Computed values

formula & symmetry & theory & mean Bader charge (Sr) [e] & mean Bader charge (Ce) [e] & mean Bader charge (Pa) [e] & mean Bader charge (N) [e] \\
\hline
Sr₃Ce₂PaN₆ & C2/m & r2SCAN meta-GGA & 1.43 & 1.93 & 2.47 & -1.77 \\